Calculated properties

- Cd₃F₂Br₄(100) surface (space group I4/mmm, no. 139), slab thickness = 15.8 Å: LDA electron affinity 5.25 eV
- Au2CuSn3 (space group P63/mcm): PW91 density of states within about 0.4 eV of the Fermi level 0.374 states/eV per atom
- Zn₂SeTe(100) surface (space group Pmn2₁, no. 31), slab thickness = 8.3 Å: PBE ionization potential 5.43 eV
- WMoGeSi₃(010) surface (space group Amm2, no. 38), slab thickness = 6.8 Å: PBE (remark: doubtful: it includes the strain energy of another functional's geometry) surface energy 2.06 J/m2